[GGA-PBEsol] Ag2CuF4 [Cmce], ε_biax = +1% in the (001) plane, all other strains zero: total magnetic moment per atom = 0.1 μB/atom
[MACE-MPA-0 (machine-learned potential)] CsLuCdSe3 [Cmcm]: volume = 32 Å^3/atom